At the DFT-r2SCAN level, Ba3MgNb2O9 (barium magnesium niobate) in P-3m1, trigonal shows a shear modulus of 88 GPa and a Young's modulus of elasticity of 218 GPa.

At the DFT-r2SCAN level, Li2O2 (lithium peroxide) in P-62m, hexagonal shows a shear modulus of 47 GPa and a Young's modulus of elasticity of 119 GPa.

At the DFT-r2SCAN level, AgCuB2Se4 in P2221, orthorhombic shows a shear modulus of 35 GPa and a Young's modulus of elasticity of 93 GPa.

At the r2SCAN+U level, PtVO4 in Pc, monoclinic shows a shear modulus of 108 GPa and a Young's modulus of elasticity of 282 GPa.

According to DFT-r2SCAN, PdO2 (palladium dioxide) in Pnnm, orthorhombic has a shear modulus of 93 GPa and a Young's modulus of elasticity of 243 GPa.

At the r2SCAN+rVV10 level, Ga3Al6Sb5As4 in C2, monoclinic shows a shear modulus of 38 GPa and a Young's modulus of elasticity of 95 GPa.

At the DFT-PBEsol level, V2Be5B4 in Fmmm, orthorhombic shows a shear modulus of 102 GPa and a Young's modulus of elasticity of 257 GPa.

At the DFT-r2SCAN level, WB6O12 in R-3, rhombohedral shows a shear modulus of 27 GPa and a Young's modulus of elasticity of 67 GPa.